DFT results

crystal & symmetry & case & method & result \\
\hline
β-SiC & - & Re replacing C (ReC) & hybrid DFT (HSE06) & distance from the Re atom to its nearest neighbour, Si (charge +3) 2.26 Å; displacement of the Re atom from the lattice site (charge +3) 0.96 Å; distance from the Re atom to its nearest neighbour, Si (charge +2) 2.23 Å; displacement of the Re atom from the lattice site (charge +2) 0.95 Å; distance from the Re atom to its nearest neighbour, Si (charge +1) 2.21 Å; displacement of the Re atom from the lattice site (charge +1) 1.00 Å \\
ordered Ge$_{0.25}$Si$_{0.75}$ & P$\bar{4}$m2 & Re replacing Si (ReSi), an ordered alloy, on the 1c site with 4 Si neighbours at a mean 2.36 Å & hybrid DFT (HSE06) & distance from the Re atom to its nearest neighbour, Si (charge 0) 2.37 Å; displacement of the Re atom from the lattice site (charge 0) 0.03 Å; distance from the Re atom to its nearest neighbour, Si (charge -1) 2.34 Å; displacement of the Re atom from the lattice site (charge -1) 0.02 Å \\